DFT results

According to optPBE-vdW, La2PdCuGe2 (No. 187) (under 1.5 GPa) has a cell volume per atom of 22.6 Å³ per atom.